Calculated properties

compound  case  method  remark  segregation energy from a substitutional site in bulk CoSi2 (negative if bound) (most stable site) [eV]
P substituting for Co at the coincidence interface of Si-terminated CoSi2(111) with bcc Ta(110)  interfacial solute density of one atom per 1.22 nm², 5:8 surface cells in coincidence at 24.7°, tantalum layer strained by 0.5% and -1.5%  PBEsol  not checked against measurements; an idealized interface, with no sites tried inside the Ta  -0.01
Cl substituting for Si at the Σ3 (112)[1-10] symmetric tilt grain boundary in fluorite CoSi2  one solute atom per 1.04 nm²  PBEsol  not checked against measurements  -0.95
substitutional Sn on the Si site at the Si-terminated CoSi2(111)/β-Si3N4(0001) coincidence interface  one impurity atom per 0.49 nm², near-coincidence match of 4:1 surface cells, in-plane rotation 0°, misfit accommodated by straining Si3N4 -1.2% and -1.2%  r2SCAN  not checked against measurements; an idealized interface, with no sites tried inside the Si3N4; depends on the coverage, as the cell is narrow  -0.19